DFT (r2SCAN) run on Mn₂Pt₂Si [I4/mmm, No. 139] finished: formation energy = -0.46 eV per atom
optB86b-vdW run on AsNS₂F₆ [C2/m, No. 12] finished: formation energy = -1.48 eV per atom [experiment: AsNS2F6 (phase not stated): formation enthalpy = -1413.8 kJ/mol (298 K, fluorine reaction calorimetry)]
r2SCAN+rVV10 run on MgHfF₆ [R3̄, No. 148] finished: formation energy = -4.01 eV per atom
r2SCAN+rVV10 run on PdSiTe [Pca2₁, No. 29] finished: formation energy = -0.30 eV per atom
r2SCAN+rVV10 run on LiCaAcN₂ [P3m1, No. 156] finished: formation energy = -0.99 eV per atom
DFT (r2SCAN) run on SrGeTeS [Pmn2₁, No. 31] finished: formation energy = -1.17 eV per atom
DFT (r2SCAN) run on LiCuBr₂ [I4̄2d, No. 122] finished: formation energy = -1.03 eV per atom
r2SCAN+rVV10 run on layered caesium antimony iodide finished: formation energy = -1.03 eV per atom